| formula | space group | system | method | d<sub>NN</sub>(Cd–F) at q = -2 [Å] | cadmium displacement from the lattice site in the -2 charge state [Å] |
|---|---|---|---|---|---|
| rutile MgF2 | P42/mnm | Cd on Mg's site | r²SCAN | 2.44 | 0.84 |